Simulation summary

## an O vacancy with added F near the interface of amorphous Al2O3 on SnO(001), 1.1 Å into the amorphous Al2O3 from interface 1
HISS results
remark: one site in one model; shallow levels aren't counted
lowest-energy charge state over the entire SnO bandgap: 1 e